First-principles data

crystal, space group, system, theory, min. optical phonon freq. at Γ (imag. as negative) [cm-1]
BaLa2PbO6, R-3, -, MACE-MPA-0 (machine-learned potential), 73.10
HfTa, Pm-3m, -2.25% biaxial strain in the (001) plane, r2SCAN, 140.3
Au2Pb, Fd-3m, "-1.5% equibiaxial strain in (001), other strain components zero", LDA, -38.81
RbAu2PSe4, I222, -, PET-MAD-S 1.6 (machine-learned potential), 12.75
Ba3Au2P4, C2/m, -, r2SCAN, 45.78
ZrPdGe, P-6m2, -, PET-OMAD-S (machine-learned potential), 82.84
Ca3Ag2Sn, P4/mmm, -, PET-OMat-S (machine-learned potential), 58.77
Ir3Ge, Pm-3m, -, rVV10, 42.08
CaSiN2, I-42d, -, MACE-MPA-0 (machine-learned potential), 128.8
CoRu2Au, P4/mmm, -, PET-OMat-S (machine-learned potential), 90.13
Mg2In3, R-3m, -, PBEsol, 40.54
AuBiS2, R-3m, -, PET-OMat-S (machine-learned potential), 43.22
Hf3Ta2RuN6, P3m1, -, SevenNet-l3i5 (machine-learned potential), 16.67
WSn2, Fddd, -, PBEsol, 73.60
C6H16ClN, P31c, at 0.5 GPa, CHGNet 0.3.0+D3(BJ) (machine-learned potential), -63.44
KrF3, P2_1/c, at p = 0.5 GPa, HSE06+D3(BJ), 29.55